Calculated properties

At the DFT (PBEsol) level, rhombohedral SnGe$_3$Si$_2$N$_8$ (space group R-3m) shows a theoretical maximum bandgap in the neighbourhood of the Fermi energy of 1.245 eV and a theoretical E$_{gap}$ (HOMO-LUMO) of 1.245 eV.

According to hybrid DFT (HSE06), Nb2Co3Zn2 (space group R-3m) has a density of states within about 0.2 eV of the Fermi energy of 0.361 states/eV per atom, a spin polarization near E$_F$ of 2.36 % and a largest local spin magnetic moment μ$_{spin}$ of 1.793 Bohr magnetons.

According to DFT (r2SCAN), the (110) surface of Rb2IrO2F4 (space group C2/m) (15.5 Å film) has a net magnetic moment μ of 0.11 Bohr magnetons per atom.

According to HISS, monoclinic NaO$_2$Cl(100) (space group C2/c) (11.6 Å thick layer) has an E$_{vac}$ − E$_{VBM}$ of 6.85 eV.

At the r²SCAN+SOC level, Cu substituting for Ir (site 3 of 3) in tetragonal Ca$_2$Ir$_4$NiP$_3$ (space group P-4m2) (1 of 12 replaced) shows a density of states within about 0.4 eV of the Fermi energy of 0.475 states/eV per atom.

According to DFT (r2SCAN), rhombohedral Zr$_2$TiVC$_4$ (space group R3m) has a density of states within about 0.2 eV of the Fermi energy of 0.301 states/eV per atom.

At the hybrid DFT (HSE06) level, rhombohedral Na$_5$HCl$_4$ (space group R-3m) shows a volume of 21.1 Å³ per atom.

At the HISS level, monoclinic WMo$_8$Pt$_3$ (space group P2/m) shows a density of states within about 0.4 eV of the Fermi energy of 0.599 states/eV per atom.

At the TM level, tetragonal BaFeP (space group P4/nmm) shows a density of states within about 0.4 eV of the Fermi energy of 0.824 states/eV per atom.

According to hybrid DFT (HSE06), the (11-20) surface of InGaO2 (space group R-3m) (9.0 Å film) has an EA of 4.05 eV.

According to OFR2, tetragonal TiIr$_8$ (space group I4/mmm) has a density of states within about 0.2 eV of the Fermi energy of 1.043 states/eV per atom.

At the DFT (PBEsol) level, a (100) surface slab of iron digermanide (FeGe$_2$) (~9 Å thick, outermost Ge replaced by Sn) shows a mean nearest-neighbour (NN) spacing of 2.471 Å, a geometric thickness (center to center of the outermost atoms) of 8.421 Å and a distance from a substituent to the closest unsubstituted atom of the slab of 2.636 Å.

At the DFT (r2SCAN) level, tetragonal LaRuCoB$_2$(100) (space group I-4m2) (5.6 Å thick layer) shows a workfunction of 3.98 eV.

At the DFT (r2SCAN) level, triclinic Co$_2$Cu$_2$Ni$_3$ (space group P-1) shows a density of states within about 0.4 eV of the Fermi energy of 0.882 states/eV per atom, a spin polarization near E$_F$ of -68.08 % and a largest local spin magnetic moment μ$_{spin}$ of 1.998 Bohr magnetons.

At the hybrid DFT (HSE06) level, trigonal WTiSiC$_3$(11-20) (space group P3m1) (7.9 Å thick layer) (remark: doubtful: it includes the strain energy of another functional's geometry) shows an E$_{surf}$ of 1.98 J/m².

According to HSE06+D3(BJ), a 2D sheet of rhombohedral neptunyl fluoride (NpO$_2$F$_2$) (space group R-3m) (2-layer stack) has a net magnetic moment μ of 0.20 Bohr magnetons per atom.

At the optB86b-vdW level, a neutral Tl interstitial in YTlGeBr6 (space group P312) (27-atom cell) shows a cell spin magnetic moment of 0.996 Bohr magnetons and a largest local spin magnetic moment μ$_{spin}$ of 0.113 Bohr magnetons.

According to DFT-LDA, Ge substituting for Sb (site 3 of 3) in trigonal Sb$_2$Se (space group P-3m1) (1 of 24 replaced) (remark: doubtful: it includes the strain energy of another functional's geometry) has a substitution energy E$_{sub}$ of 0.43 eV.

According to DFT (r2SCAN), trigonal CoPd(10-10) (space group P-3m1) (9.1 Å thick layer) has an E$_{surf}$ of 1.73 J/m².

According to r²SCAN+rVV10, tetragonal Ta$_2$Cr(001) (space group I4/mmm) (9.7 Å thick layer) has a theoretical electronic band gap of 0.00 eV.

According to HISS, the (001) surface of HfZrCuSi4 (space group Cmcm) (7.3 Å film) has a density of states within about 0.2 eV of the Fermi energy of 0.274 states/eV per atom.

According to MACE-MPA-0 (machine-learned potential), trigonal K$_2$Pb$_2$Ge$_2$O$_7$ (space group P-3) has a volume of 18.9 Å³ per atom.

According to hybrid DFT (HSE06), cubic MgCuP(110) (space group F-43m) (4.1 Å thick layer) has an E$_{vac}$ − E$_{VBM}$ of 3.91 eV.

At the hybrid DFT (HSE06) level, cubic TiWMoAl(110) (space group F-43m) (4.4 Å thick layer) shows a theoretical electronic band gap of 0.00 eV.